formula; space group; case; method; remark; result
amorphous Ga-Zn oxide (Ga:Zn = 1:2); -; "Ga atom (neighbours O at 1.81, 1.82, 1.88 and 1.90 Å; nearest metal Zn at 2.78 Å; 4.67 Å from the defect) at an O vacancy holding one H (charge 0; as H on metal; the missing O was bonded to 2 Ga and 1 Zn; nearest metals Zn at 1.7 Å, Ga at 2.1 Å, Ga at 2.1 Å, Ga at 3.4 Å and Zn at 3.4 Å)"; HSE06 on r²SCAN geometries; "a learned potential made the glass; it may ionize in a larger cell; this form is never the stable one in HSE06"; "l = 0 component of the spin population in the atom's PAW augmentation sphere 0.002 electrons; p-projected spin density integrated over the atomic PAW sphere 0.002 electrons; d-projected spin population within the atomic PAW sphere 0.001 electrons"
AlN, layered hexagonal, buckling suppressed by constraint, cation-site dopants Mg (16.7%) and Zr (16.7%); -; epitaxially strained to the (0001) plane of the wurtzite phase at -2% biaxial strain, single Al32Mg8Zr8N48 SQS; HSE06 on r²SCAN+rVV10 geometries; not checked against measurements; "valence band offset (this phase's VBM minus the wurtzite film's, aligned on the anions) 0.86 eV; conduction band minimum relative to that of the wurtzite film, aligned at the anions -0.58 eV"
single Si-for-B substitution adjacent to adsorbed atomic hydrogen in a monolayer of hexagonal BN in vacuum; -; -; r²SCAN+rVV10; "the carrier is lower when delocalised; such values missed their lab check"; "ε(+1/0) − Ev -1.68 eV; ε(+1/0) vs. vacuum -7.72 eV"
hydroxylated α-cristobalite SiO2(101) (single silanols, 4.9 OH/nm²); -; "O atom (in C4H10InO3; bonded to 2 O) of the adsorbed product of the step O-InEt2* + O3 → O-InEt(OOOEt)* (earlier: InEt3 binds at O-H and loses Et as C2H6), θ = 0.61 nm⁻²"; HSE06 ΔSCF on r²SCAN+rVV10 geometries; "not checked against measurements; the product may have lower forms"; core-level O 1s binding-energy shift relative to O bonded to 2 O in gaseous O3 -7.11 eV
zircon-type ZrSiO4; -; Ti interstitial; HSE06; "a lower state may be missing; this method missed its lab check"; upper limit of the stable charge-state range 4 e
cubic elemental silicon; No. 227; interstitial gold atom at the Frank partial dislocation bounding an extrinsic stacking fault, Burgers vector 1/3⟨111⟩, line along ⟨110⟩, fault plane (111), core structure: 5/7 ring, with every atom fourfold, one defect per 15.4 Å of line; r²SCAN; -; "d_min(Au–X) in bulk, X = any neighboring atom, charge state +1 2.45 Å; Löwdin partial charge of Au in the bulk for the +1 charge state 0.77 e"
hydroxylated m-HfO2(-111) with terminal and bridging OH coverages of 2.3 and 2.3 nm⁻²; -; "O atom (in Cl2OV; bonded to V, and to Hf of the surface) of the adsorbed product of the step O-H* + VOCl3 → O-VOCl2* + HCl, θ = 0.76 nm⁻²"; PBEsol ΔSCF on r²SCAN+rVV10 geometries; "not checked against measurements; the product may have lower forms"; O 1s binding energy minus that of O bonded to V in gaseous VOCl3 -2.66 eV
a free-standing (001) film of 6 cation layers cut from monoclinic (P21/c) ZrO2; -; 2×1 cell, bare, doped with 1 Ge for Zr per 54 Å² cell, dopants in the second cation layer; one-shot HSE06 on r²SCAN+rVV10 orbitals and geometries; "the same calculation in r2SCAN+rVV10 missed its lab check; the doped film is only metastable with the dopants in the middle"; E_seg(Ge) vs. slab center, negative means segregation is favored -0.312 eV per Ge
wurtzite Al0.67Sc0.33N(0001) film sandwiched between two Mo(110) electrodes under short-circuit boundary conditions; -; 8 cation planes thick, ordered alloy with zigzag chains of the rarer cation, bcc Mo strained to fit the film, abrupt single-domain model, with Ta in place of the metal of the electrode's first plane at its top interface, polarized away from the top interface, planes counted from the interface that the polarization points away from; r²SCAN+rVV10; not checked against measurements; "Fermi-level density of states of cation layer 1 0.063 per eV per cation; Fermi-level density of states of cation layer 2 0.0063 per eV per cation; Fermi-level density of states of cation layer 3 0.00093 per eV per cation; Fermi-level density of states of cation layer 4 0.00014 per eV per cation; Fermi-level density of states of cation layer 5 0.00031 per eV per cation; Fermi-level density of states of cation layer 6 0.0013 per eV per cation"
F absorbed interstitially just under the (111) surface of Cu; -; 5.9 F/nm² adlayer (3 per cell), weakest-bound atom placed in its most stable position at most 2.15 Å beneath the surface, all others adsorbed; rev-vdW-DF2; "a host atom moved far off its site; metastable, as a structure with another adatom moved lies lower"; "largest F-induced displacement of a host atom (all F atoms in the cell combined) 1.27 Å; substrate distortion energy E_dist per cell from all fluorine atoms combined 1.60 eV"
(CH3)3CNH2 adsorbed on Mo(110) precovered with 1.8 CH2CHCHCH2 per nm²; -; 1.12 nm² cell; RPBE//rev-vdW-DF2; "the same calculation in rev-vdW-DF2 missed its lab check on clean surfaces; the layer has a lower arrangement that the search missed"; "adsorption energy, with more negative values meaning stronger binding 0.02 eV; coverage-induced change in adsorption energy from the clean surface (positive if weaker) 0.38 eV"
bare Ru(0001); -; "band of the skeletal bend at C bonded to O and W (mixed with the skeletal bend at C bonded to O, two Ru and W; skeletal bend at W bonded to five C and four Ru; the lower in wavenumber of 2 such; 2 modes per cell) at the reacting site before the step W(CO)5* → W(CO)4* + CO* (earlier: W(CO)6 dissociates at its bond to CO), 1.0 nm² cell"; r²SCAN+rVV10; such values missed their lab check in r2SCAN+rVV10; "harmonic vibrational frequency of the band's lowest mode 367 cm⁻¹; harmonic frequency ω of the band's highest-frequency mode 376 cm⁻¹"
Ru at the Σ9 (221)[1-10] symmetric tilt boundary in face-centred cubic Ir; -; substitutional at Ir site, 1.13 solute atoms/nm²; r²SCAN; -; "minimum Ru-Ir internuclear distance 2.67 Å; Ru solute Bader net charge 0.42 e; expansion normal to the boundary relative to the clean boundary 0.00 Å"
HfZrO4; Pc; C on O's site next to La on Zr's site, polar orthorhombic phase, Hf and Zr in alternate (001) planes, charge +1, on the O site with 2 Hf at 2.13 to 2.25 Å and 2 Zr at 2.13 to 2.26 Å, atom: O with 1 C at 1.52 Å, 2 Hf at 2.16 to 2.33 Å and 2 Zr at 2.32 to 2.80 Å, 1.5 Å from the defect; PBEsol ΔSCF on r²SCAN geometries; such values missed their lab check; "O 1s BE shift referenced to the same crystallographic site in the pristine host 1.55 eV; O 1s BE shift referenced to the mean over O sites in the pristine host 1.78 eV"
the reaction TiF4* + SiCl3* → TiF3* + SiCl3F* on Si/Ti-terminated C54-TiSi2(131) (axes a < b < c); -; -; rev-vdW-DF2; "this method missed its lab check; further bonds break past the saddle"; Ea relative to separately adsorbed reactants 1.38 eV
bare Ge(111), with adatoms and rest atoms (2×2); -; etch step PF3(g) → F (on 1 Ge) + PF2 (on 1 Ge) (PF3 breaking its P-F bond), 1.66 nm² surface cell; transition-state theory on r²SCAN+rVV10; "not checked against measurements; a lower path may exist"; "log₁₀ of the barrier-crossing rate (s⁻¹ per free site) from the gas phase at 25 °C and 1 Torr -11.7; log₁₀ of the barrier-crossing rate (s⁻¹ per free site) from the gas phase at 250 °C and 1 Torr -6.2; log₁₀ of the barrier-crossing rate (s⁻¹ per free site) from the gas phase at 600 °C and 1 Torr -3.1; log10 of the forward rate constant (s⁻¹) at 25 °C, starting from the adsorbed reactant -5.8; log10 of the forward rate constant (s⁻¹) at 250 °C, starting from the adsorbed reactant 1.5; log10 of the forward rate constant (s⁻¹) at 600 °C, starting from the adsorbed reactant 5.4"
•As≡Ga2Al dangling bond with an added H, near the Al2O3/GaAs(001) interface with As termination; -; within GaAs at 1.0 Å from interface 2, formed by Al2O3 and the lower GaAs(001) surface terminated by arsenic; HSE06; "one site in one model; a lower structure may be missing; not checked against measurements"; E_pass (vs. H2 molecules, EF at GaAs midgap, exothermic if negative) 0.44 eV
Al2O3(1-102) (α phase) with a hydroxylated surface of 4.1 terminal and 4.1 bridging OH per square nanometre; -; etch step HBr(g) → Br (on 1 Al) + H (on 1 O) (HBr splitting its H-Br bond, starting over Al and O), 1.22 nm² surface cell; HSE06-D3(BJ)//r²SCAN+rVV10; -; "calculated thin-slab energy gap before the reaction step, taking surface states into account 6.15 eV; E_HOMO − E_vac of the slab before reaction -7.38 eV; pre-reaction lowest unoccupied energy level of the slab with respect to vacuum -1.23 eV; calculated band gap of the thin slab with adsorbed products, including surface states 5.54 eV"
monoclinic BiSbTe3; No. 10; P interstitial, atomically ordered alloy; r²SCAN+rVV10; -; "Q_Bader(P), q = +3 -0.06 e; Q_Bader(P), q = -1 -0.52 e"
A-lanthanum(III) oxide; -; C substitutional on O, spin-polarized, total moment 1 μB at charge state -1 and 0 μB at charge state -2; r²SCAN; such energies were too low in their lab check; "vertical optical emission energy, conduction band to defect, charge -1 before capture 0.60 eV; vertical defect-to-conduction-band transition energy, initial charge -2 1.95 eV"
Mg segregant at the Ti-terminated Ir(111)/TiN(111) coincidence interface; -; 1 solute per 1.02 nm², 16:13 surface unit cell match, twist angle 13.9°, TiN strain 0.8% and 0.8%; PBEsol; "the same calculation in r2SCAN missed its lab check; an idealized interface, with no sites tried inside the TiN; the conductor would break within itself first"; solute-induced change in the work of separation per solute atom in the Rice-Wang model, solute on the Ir side after fracture (negative = embrittling) -0.93 eV
orthorhombic Co2MoB4; No. 71; -; PBEsol; not checked against measurements; "aa component of the squared intraband plasma frequency, (ħω_p,aa)² 14.8 eV²; bb component of the squared intraband plasma frequency, (ħω_p,bb)² 20.1 eV²; squared Drude plasma frequency (ħω_p)² along c 10.9 eV²"
In2O3 in non-crystalline form; -; reaction In-O + NH3 → In-NH2 + H-O of one molecule with one In-O bond, for the bond that gave the lowest TS in the search; rev-vdW-DF2 on r²SCAN+rVV10 geometries; "barely checked against measurements; a learned potential made the glass; probably about 0.2 eV too low, to judge by coupled cluster on molecules; the search is unsure in glasses with a metal"; activation energy relative to the molecule's lowest-energy state next to the bond 0.37 eV
gas-phase dissociative electron attachment e⁻ + Ti(MeCp)H3 → TiH3⁻ + MeCp; -; -; B2GP-PLYP-D3(BJ)//ωB97X-D3(BJ); not checked against measurements; thermodynamic threshold (T = 0 K) 3.08 eV
amorphous indium gallium zinc oxide with an atomic ratio of In:Ga:Zn = 4:2:3; -; "O atom (bonded to 1 In, 1 Ga and 1 Zn; 3.92 Å from the defect) at an O vacancy holding two H (charge 0; as two H on metals; the missing O was bonded to 1 In, 1 Ga and 2 Zn; nearest metals Ga at 1.6 Å, Zn at 1.9 Å, In at 2.5 Å, Zn at 2.7 Å and Zn at 3.4 Å)"; LAK on r²SCAN geometries; "such values missed their lab check; a learned potential made the glass"; ¹⁷O C_Q -4.26 MHz
fluorinated wurtzite ZnO(10-10), with 11.9 F per nm²; -; "surface Zn atom (bonded to O and F, and to C of the adsorbate; 0.1 Å below the adsorbate-free surface's top heavy atom) beside reacted InMe3 (split into C2H6In (on F and O) and CH3 (on Zn)), coverage 0.75 per nm²"; r²SCAN ΔSCF on r²SCAN+rVV10 geometries; "its lab check passed, but had no case like this; the surface is metastable, as it has a lower form; other products may be lower"; "Zn 2p3/2 BE shift from the substrate signal 0.64 eV; Zn 2p3/2 XPS shift due to initial-state effects, measured from the substrate's own peak 0.39 eV; final-state component of the Zn 2p3/2 CLS (referenced to the substrate line) 0.25 eV"
wurtzite gallium mononitride; No. 186; As–Mg complex (As_N–Mg_Ga), charge 0, spin 1/2, about C3v symmetry, nucleus: N with 3 Ga at 1.91 to 1.93 Å and 1 Mg at 2.00 Å, 3.24 Å from the atom with the most spin, mean of 3 alike; HSE06; -; "¹⁴N principal hyperfine coupling constant (smallest in magnitude) 4.18 MHz; intermediate-magnitude principal value of the ¹⁴N hyperfine tensor 4.21 MHz; largest-magnitude principal component of the nitrogen-14 hyperfine interaction 14.3 MHz; core-polarization contribution to the ¹⁴N isotropic hyperfine coupling constant -3.31 MHz"
orthorhombic disilicon dinitride oxide; No. 36; F–P complex (F_O–P_Si), charge +1, spin 1/2, about C1 symmetry, nucleus: Si with 1 O at 1.61 Å and 3 N at 1.71 to 1.76 Å, 3.07 Å from the atom with the most spin; HSE06; -; "Voronoi spin population of the atom 0.008 electrons; local s-channel spin population (PAW-sphere projection) 0.001 electrons; p-projected spin magnetization within the atom's PAW sphere 0.002 electrons; d-orbital spin population in the atom's PAW sphere 0.002 electrons"
amorphous Ga-Zn-O with Ga:Zn = 2:1; -; O atom (bonded to 2 Ga and 2 Zn at 1.87 to 2.14 Å), quenched, defect-free, sample ID 7; LAK on r²SCAN geometries; "such values missed their lab check; a learned potential made the glass"; ¹⁷O C_Q 2.45 MHz
surface reaction SiH3Cl* → SiH2Cl* + H* on the (110) face of CsCl-type RuSi with mixed Ru–Si termination and 6.2 preadsorbed CO per nm²; -; surface cell area 0.97 nm²; RPBE//rev-vdW-DF2; "it may split as it lands; the reactant is unbound in this method, so this means little"; activation energy from the adsorbed reactant 0.67 eV
the gas-phase ligand exchange RuF5 + SiCl4 → RuClF4 + SiCl3F; -; -; ωB97X-D3(BJ); -; "entropy of activation ΔS‡ at 298 K and 1 bar for the quartet path, measured from the separated reactants -175.1 J/(mol K); zero-point contribution to the activation enthalpy from separated reactants, quartet path 3.7 kJ/mol"
Cl loss from adsorbed AlCl3 to give AlCl2* and Cl* on the Al/Sc termination of Al3Sc(111) after preadsorption of 4.3 N(CH3)2/nm²; -; surface cell area 1.16 nm²; harmonic transition-state theory on r²SCAN+rVV10//rev-vdW-DF2; "the same calculation in rev-vdW-DF2 missed its lab check on clean surfaces' barriers; the layer rearranges into a higher form than its reference, and a lower one may exist; the saddle has no imaginary mode on a rigid slab; the surface itself rearranges; may be too fast, as any rise to the separated fragments isn't counted"; "base-10 logarithm of the forward reaction rate constant in s⁻¹ at 200 °C 7.2; base-10 logarithm of the forward reaction rate constant in s⁻¹ at 300 °C 8.0; base-10 logarithm of the forward reaction rate constant in s⁻¹ at 400 °C 8.6"